First-principles data

a parallel bilayer of CdI2-type CaBr2 in AbC AbC stacking, sites lettered from the bottom, anions in capitals by HSE06 on r2SCAN+rVV10 geometries (remark: not checked against measurements) => theoretical band gap 6.11 eV
N₂ adsorbed on Ru(0001) precovered with p-cymene at 0.6 molecules per nm², 1.59 nm² cell, cymene: p-cymene by RPBE//rev-vdW-DF2 (remark: the same calculation in rev-vdW-DF2 missed its lab check on clean surfaces; the clean surface's cell may differ in width) => adsorption energy relative to that on the clean surface (positive = destabilized) 0.05 eV
interstitial O near the interface of amorphous Al2O3 on amorphous In3GaZn2O8, 2.9 Å into the amorphous Al2O3 from interface 2, bonded to 2 Al + 1 In at charge +2, bonded to 2 Al + 1 Zn at charge -2 by HSE (remark: one site in one model; includes a wider rearrangement of the stack; the defect moves or rebonds away from this site; its depth differs with its charge; this method missed its lab check; includes rebonding) => ΔQ between the relaxed geometries of charge states +2 and +1 9.7 amu^½ Å
hydroxylated (1̄11) surface of monoclinic ZrO₂ with 4.5 bridging OH groups per nm², surface Zr atom (bonded to 6 O, and to O of the adsorbate; 1.2 Å below the adsorbate-free surface's top heavy atom) beside intact adsorbed SiMe3(OMe), coverage 0.75 × 10¹⁴ cm⁻² by r2SCAN ΔSCF on r2SCAN+rVV10 geometries (remark: its lab check passed, but had no case like this; a bond of the surface opens; less sure for a transition metal in a compound) => binding energy offset of the zirconium 3d5/2 photoemission peak from the substrate's own peak 0.35 eV, initial-state contribution to the Zr 3d5/2 core-level shift relative to the substrate peak 0.29 eV, screening component of the substrate-referenced zirconium 3d5/2 binding-energy shift 0.06 eV